Computed values

TiS in P-6m2; optB88-vdW; ⟨vF⟩ 2.186 10⁵ m/s
NiCu in P-6m2, No. 187; optB88-vdW; ⟨vF⟩ 3.657 10⁵ m/s
HfZrN2 in P-6m2, No. 187; PBEsol (remark: doubtful); ⟨vF⟩ 4.782 10⁵ m/s
ZrBr (zirconium(I) bromide) in R-3m, No. 166; PBE+D3(BJ); ⟨vF⟩ 1.935 10⁵ m/s
WMoN2 in P3m1, No. 156; PBE (remark: doubtful); ⟨vF⟩ 3.700 10⁵ m/s
GdYSb2 in R-3m; PBE; ⟨vF⟩ 5.345 10⁵ m/s; maximum site-projected spin moment 6.951 Bohr magnetons
InAlNSb in R3m, No. 160; PBE (remark: doubtful); ⟨vF⟩ 3.981 10⁵ m/s
MgEu in Pm-3m, No. 221; PW91; ⟨vF⟩ 2.590 10⁵ m/s; maximum site-projected spin moment 6.813 Bohr magnetons
GaAl in Aem2, No. 39; PBE (remark: doubtful); ⟨vF⟩ 6.964 10⁵ m/s
NiAs-type VP in P63/mmc; PBEsol (remark: doubtful); ⟨vF⟩ 2.521 10⁵ m/s
ScTaRuFe in P4mm, No. 99; PBEsol (remark: doubtful); ⟨vF⟩ 3.001 10⁵ m/s
NiCu2 in Immm; PBEsol; ⟨vF⟩ 4.327 10⁵ m/s
Cu2SnBi in P-6m2; optB88-vdW (remark: doubtful); ⟨vF⟩ 8.047 10⁵ m/s
PdSe (palladium monoselenide) in P63/mmc, No. 194; LDA (remark: doubtful); ⟨vF⟩ 4.680 10⁵ m/s
AgCuAl2 in P4mm, No. 99; PBE+D3(BJ) (remark: doubtful); ⟨vF⟩ 7.724 10⁵ m/s
BiInAsSb in R3m, No. 160; PBE (remark: doubtful); ⟨vF⟩ 8.998 10⁵ m/s
L12 trinickel silicide; LDA; ⟨vF⟩ 1.642 10⁵ m/s
CoCuAl in I4mm, No. 107; PBEsol; ⟨vF⟩ 3.775 10⁵ m/s
ZrCl (zirconium(I) chloride) in R-3m, No. 166; r2SCAN; ⟨vF⟩ 2.353 10⁵ m/s
Ag (elemental silver) in Fm-3m, No. 225; PBEsol; ⟨vF⟩ 13.81 10⁵ m/s
CrB-type calcium monosilicide; r2SCAN+D3(BJ) (remark: doubtful); ⟨vF⟩ 3.690 10⁵ m/s
L12 Pt3Zn; PBEsol (remark: doubtful); ⟨vF⟩ 4.078 10⁵ m/s
hcp gold; PBE; ⟨vF⟩ 12.45 10⁵ m/s
Ca3Sr in Pm-3m; PBEsol (remark: doubtful); ⟨vF⟩ 2.825 10⁵ m/s
Ti2ZnSi in Pmmm, No. 47; PBEsol (remark: doubtful); ⟨vF⟩ 3.007 10⁵ m/s
Ti2SiGe in P-6m2, No. 187; r2SCAN; ⟨vF⟩ 3.762 10⁵ m/s
TiSi (titanium monosilicide) in P63/mmc, No. 194; PBE; ⟨vF⟩ 3.008 10⁵ m/s
AgInSn in Cm, No. 8; PBEsol (remark: doubtful); ⟨vF⟩ 10.33 10⁵ m/s
TiAg in P4/nmm, No. 129; r2SCAN (remark: doubtful); ⟨vF⟩ 4.750 10⁵ m/s
hcp Pd in P63/mmc; PBEsol (remark: doubtful); ⟨vF⟩ 2.483 10⁵ m/s
L12 YIn3; LDA (remark: doubtful); ⟨vF⟩ 6.875 10⁵ m/s
Ag3Zn in Pm-3m, No. 221; PBEsol; ⟨vF⟩ 11.79 10⁵ m/s